First-principles data

amorphous In-Ga oxide (In:Ga = 1:5), Ga atom (bonded to 5 O; 2.84 Å from the defect) at interstitial H (charge -1; as H on metal; nearest metals Ga at 1.6 Å, Ga at 2.3 Å, Ga at 2.4 Å, Ga at 2.8 Å and Ga at 3.0 Å) by r2SCAN (remark: such values missed their lab check; a learned potential made the glass; usually not the lowest form at this charge) => gallium-71 quadrupolar coupling C_Q 14.7 MHz, EFG asymmetry parameter η 0.72
amorphous In-Ga oxide (In:Ga = 1:1), Ga atom (bonded to 4 O at 1.83 to 1.92 Å) (the higher in coupling of 2 such), defect-free, quenched sample 7 by LAK on r2SCAN geometries (remark: such values missed their lab check; a learned potential made the glass; the sign means little, as η is near 1) => gallium-71 quadrupolar coupling C_Q 17.0 MHz
non-crystalline In-Ga oxide of metal composition In:Ga = 1:2, Ga atom (neighbours O at 1.89, 1.96, 2.00 and 2.01 Å; H at 1.63 Å; nearest metal Ga at 2.96 Å; 1.63 Å from the defect) at interstitial H (charge -1; as H on metal; nearest metals Ga at 1.6 Å, Ga at 1.8 Å, Ga at 2.9 Å, Ga at 3.1 Å and In at 3.2 Å) by r2SCAN (remark: such values missed their lab check; a learned potential made the glass; usually not the lowest form at this charge; includes a lasting rearrangement of the glass; the sign means little, as η is near 1) => gallium-71 quadrupolar coupling C_Q -11.5 MHz, EFG asymmetry parameter η 0.95
non-crystalline In-Ga oxide of metal composition In:Ga = 2:1, Ga atom (bonded to 5 O at 1.87 to 2.04 Å), defect-free, quenched sample 4 by LAK on r2SCAN geometries (remark: such values missed their lab check; a learned potential made the glass) => gallium-71 quadrupolar coupling C_Q 14.6 MHz
amorphous phase of In-Ga-Zn-O with 1:2:1 cation stoichiometry, Ga atom (bonded to 4 O; 3.43 Å from the defect) at interstitial H (charge -1; as H on metal; nearest metals Ga at 1.5 Å, Zn at 2.3 Å, Ga at 3.1 Å, Ga at 3.2 Å and Ga at 3.2 Å) by r2SCAN (remark: such values missed their lab check; a learned potential made the glass; usually not the lowest form at this charge) => gallium-71 quadrupolar coupling C_Q 14.2 MHz, EFG asymmetry parameter η 0.56
amorphous phase of In-Ga-Zn-O with 1:3:6 cation stoichiometry, Ga atom (bonded to 4 O; 3.73 Å from the defect) at an O vacancy holding one H (charge +1; as H on metal; the missing O was bonded to 1 Ga and 3 Zn; nearest metals Ga at 1.7 Å, Zn at 2.0 Å, Zn at 2.1 Å, Zn at 2.6 Å and Zn at 3.4 Å) by LAK on r2SCAN geometries (remark: such values missed their lab check; a learned potential made the glass) => gallium-71 quadrupolar coupling C_Q 19.3 MHz
amorphous phase of In-Ga-Zn-O with 2:3:1 cation stoichiometry, Ga atom (bonded to 4 O at 1.83 to 1.88 Å) (the highest in coupling of 5 such), defect-free, quenched sample 3 by LAK on r2SCAN geometries (remark: such values missed their lab check; a learned potential made the glass) => gallium-71 quadrupolar coupling C_Q 17.3 MHz
amorphous phase of In-Ga-Zn-O with 1:4:1 cation stoichiometry, Ga atom (bonded to 4 O; 3.76 Å from the defect) at an O vacancy holding one H (charge -1; as H on metal; the missing O was bonded to 3 Ga; nearest metals Ga at 1.5 Å, Ga at 2.1 Å, Ga at 2.4 Å, Ga at 3.7 Å and Ga at 3.8 Å) by LAK on r2SCAN geometries (remark: such values missed their lab check; a learned potential made the glass; metals trap two of the electrons, and in HSE06 such forms are almost never as stable as charge +1) => gallium-71 quadrupolar coupling C_Q -19.4 MHz